First-principles data

hexagonal Fe3Nb2Ge (P6_3/mmc) by r2SCAN meta-GGA => formation energy per atom -0.2 eV/atom
rhombohedral Hg3AgSbO6 (R-3c) by r2SCAN meta-GGA => formation energy per atom -0.7 eV/atom
monoclinic MnGeI4 (C2/m) by r2SCAN+U+rVV10 => formation energy per atom -0.6 eV/atom
hexagonal In6Ni5Y7Ge3 (P-6) by r2SCAN meta-GGA => formation energy per atom -0.7 eV/atom
orthorhombic IrMn5V6 (Immm) by r2SCAN meta-GGA => formation energy per atom -0.3 eV/atom
CsRbBeCl4 (P21/m) by r2SCAN+rVV10 => formation energy per atom -2.2 eV/atom
orthorhombic Rh5Ru2V (Fmm2) by r2SCAN meta-GGA => formation energy per atom -0.2 eV/atom
monoclinic SnCa2GeTe4 (P2/m) by r2SCAN+rVV10 => formation energy per atom -1.0 eV/atom
LaPd6In (P4/mmm) by r2SCAN meta-GGA => formation energy per atom -0.6 eV/atom
tetragonal KFr4F5 (I4/m) by r2SCAN meta-GGA => formation energy per atom -2.8 eV/atom
tetragonal Ni6MnHf (P4/mmm) by r2SCAN meta-GGA => formation energy per atom -0.3 eV/atom
monoclinic TmNaP2O7 (C2) by r2SCAN meta-GGA => formation energy per atom -2.9 eV/atom